Simulation summary

Cu2CdSnSeTe3 (Cm), -3% uniaxial strain along [010] / MACE-MPA-0 (machine-learned potential) / minimum optical phonon frequency ω$_{min}$ at the Γ point (imaginary modes negative): 43.21 cm-1
Si2SnGe (Cc), +2% uniaxial strain along [001], other dimensions held / PBEsol / minimum optical phonon frequency ω$_{min}$ at the Γ point (imaginary modes negative): 71.08 cm-1
AgBa$_2$O$_2$F (R$\bar{3}$m, no. 166) / PET-OMAD-S (machine-learned potential) / minimum optical phonon frequency ω$_{min}$ at the Γ point (imaginary modes negative): 44.14 cm-1 / mean phonon thermal conductivity κ$_{ph}$ at a temperature of 300 K: 1.091 W/mK / phonon thermal conductivity perpendicular to the c-axis at 300 K: 0.995 W/mK / lattice thermal conductivity κ$_L$ along c at 300 K: 1.284 W/mK / lattice thermal conductivity (κ$_{xx}$ + κ$_{yy}$ + κ$_{zz}$)/3 at 300 K with one isotope per element: 1.093 W/mK
Ga$_2$Lu$_2$P$_2$SbAs (P2, no. 3) / HSE06 / minimum optical phonon frequency ω$_{min}$ at the Γ point (imaginary modes negative): 27.63 cm-1
BaCaLi2Zn2 (P-3m1) / PBEsol / minimum optical phonon frequency ω$_{min}$ at the Γ point (imaginary modes negative): 55.00 cm-1
SiO$_2$ (P2$_1$/c, no. 14), -2.4% biaxial strain in the (001) plane, other dimensions held / PBEsol / minimum optical phonon frequency ω$_{min}$ at the Γ point (imaginary modes negative): 24.29 cm-1 / mean electronic dielectric constant ε$_∞$: 2.321 / n$_{avg}$ (long-wavelength limit, mean over directions): 1.524 [measured: unstrained SiO2 (tridymite): refractive index 1.47 (at 589 nm); unstrained SiO2 (α-quartz, P3121): electronic permittivity 2.4]
GeClBr (Pmn21) / r2SCAN+rVV10 / minimum optical phonon frequency ω$_{min}$ at the Γ point (imaginary modes negative): 40.66 cm-1
Zr2TiRh (P4/mmm) / GAM / minimum optical phonon frequency ω$_{min}$ at the Γ point (imaginary modes negative): 123.0 cm-1
HgCd$_2$Mg$_2$Se$_5$ (Imm2, no. 44) / PBEsol / minimum optical phonon frequency ω$_{min}$ at the Γ point (imaginary modes negative): 24.82 cm-1
MgCa$_2$N$_2$ (C2/m, no. 12), +1% biaxial strain in the (001) plane, other dimensions held / HSE06 / minimum optical phonon frequency ω$_{min}$ at the Γ point (imaginary modes negative): 138.3 cm-1
BiGaO3 (Cm), at 12 GPa / r2SCAN (remark: doubtful: the cell may not be fully relaxed) / minimum optical phonon frequency ω$_{min}$ at the Γ point (imaginary modes negative): 25.18 cm-1 / mean electronic dielectric constant ε$_∞$: 5.526
Zr2Ru3PdSi3 (Amm2) / MACE-MPA-0 (machine-learned potential) / minimum optical phonon frequency ω$_{min}$ at the Γ point (imaginary modes negative): 85.95 cm-1
D03 AlCu$_3$, +2% biaxial strain in the (111) plane, other dimensions held / PET-OMat-S (machine-learned potential) / minimum optical phonon frequency ω$_{min}$ at the Γ point (imaginary modes negative): 134.9 cm-1
AgLaK$_2$I$_6$ (P$\bar{3}$m1, no. 164) / r2SCAN / minimum optical phonon frequency ω$_{min}$ at the Γ point (imaginary modes negative): -30.79 cm-1 / mean electronic dielectric constant ε$_∞$: 3.490 / n$_{avg}$ (long-wavelength limit, mean over directions): 1.868 / n$_e$ − n$_o$: 0.057
AlCuPdRh (F$\bar{4}$3m, no. 216), +1% biaxial strain in the (111) plane / PET-OMAD-S (machine-learned potential) / minimum optical phonon frequency ω$_{min}$ at the Γ point (imaginary modes negative): 163.4 cm-1
Ta$_4$GeSn$_3$ (P$\bar{4}$3m, no. 215) / PBEsol / minimum optical phonon frequency ω$_{min}$ at the Γ point (imaginary modes negative): -55.19 cm-1
Sn$_3$Si$_2$Ge (Imm2, no. 44) / HSE06 / minimum optical phonon frequency ω$_{min}$ at the Γ point (imaginary modes negative): 65.73 cm-1
Au$_2$InSb (R$\bar{3}$m, no. 166), +1.6% uniaxial strain along [1-100] / HSE06 / minimum optical phonon frequency ω$_{min}$ at the Γ point (imaginary modes negative): 76.73 cm-1
Ag$_2$Cs$_3$I (P4/mmm, no. 123) / HSE06 / minimum optical phonon frequency ω$_{min}$ at the Γ point (imaginary modes negative): 23.01 cm-1
Al$_3$CoPt$_2$ (P4/mmm, no. 123), -1.5% uniaxial strain along [110] / PET-OMAD-S (machine-learned potential) / minimum optical phonon frequency ω$_{min}$ at the Γ point (imaginary modes negative): 54.12 cm-1
NiCdOS (P4/nmm, no. 129) / MACE-MPA-0 (machine-learned potential) / minimum optical phonon frequency ω$_{min}$ at the Γ point (imaginary modes negative): -40.13 cm-1
Sc$_4$AsSb$_2$Bi (P2/m, no. 10), -3.6% biaxial strain in the (001) plane / PET-OMAD-S (machine-learned potential) / minimum optical phonon frequency ω$_{min}$ at the Γ point (imaginary modes negative): 67.35 cm-1
GaAuTiSc (P4mm, no. 99) / HSE06 / minimum optical phonon frequency ω$_{min}$ at the Γ point (imaginary modes negative): 90.66 cm-1
AlCd$_2$CuS$_4$ (I$\bar{4}$, no. 82) / r2SCAN / minimum optical phonon frequency ω$_{min}$ at the Γ point (imaginary modes negative): 62.57 cm-1
AlCu$_2$BS$_4$ (I$\bar{4}$, no. 82) / r2SCAN / minimum optical phonon frequency ω$_{min}$ at the Γ point (imaginary modes negative): 90.87 cm-1
Al$_2$SrO$_4$ (Fd$\bar{3}$m, no. 227) / MACE-MPA-0 (machine-learned potential) / minimum optical phonon frequency ω$_{min}$ at the Γ point (imaginary modes negative): 111.6 cm-1
Fe$_3$MoSi$_2$ (P4/mmm, no. 123), +1.6% uniaxial strain along [001] / MACE-MPA-0 (machine-learned potential) / minimum optical phonon frequency ω$_{min}$ at the Γ point (imaginary modes negative): 94.53 cm-1
Sn$_2$Pb$_3$CdS$_6$ (Pm, no. 6), at 6 GPa / r2SCAN / minimum optical phonon frequency ω$_{min}$ at the Γ point (imaginary modes negative): -89.24 cm-1
YLaCu (Cmcm) / MACE-MPA-0 (machine-learned potential) (remark: doubtful: it relaxed to a cell whose proportions differ from the given one's by over 8%) / minimum optical phonon frequency ω$_{min}$ at the Γ point (imaginary modes negative): 50.90 cm-1
Ga$_4$HgSb$_4$S (R3m, no. 160) / PET-OMat-S (machine-learned potential) / minimum optical phonon frequency ω$_{min}$ at the Γ point (imaginary modes negative): 21.12 cm-1
In6PSb5 (P3m1) / PET-MAD-S 1.6 (machine-learned potential) / minimum optical phonon frequency ω$_{min}$ at the Γ point (imaginary modes negative): 22.18 cm-1 / mean phonon thermal conductivity κ$_{ph}$ at a temperature of 300 K: 8.808 W/mK / phonon thermal conductivity perpendicular to the c-axis at 300 K: 9.272 W/mK / lattice thermal conductivity κ$_L$ along c at 300 K: 7.880 W/mK / lattice thermal conductivity (κ$_{xx}$ + κ$_{yy}$ + κ$_{zz}$)/3 at 300 K with one isotope per element: 8.848 W/mK
GaSb3Se4Te2 (R3m), +0.8% biaxial strain in the (0001) plane / rVV10 / minimum optical phonon frequency ω$_{min}$ at the Γ point (imaginary modes negative): -27.14 cm-1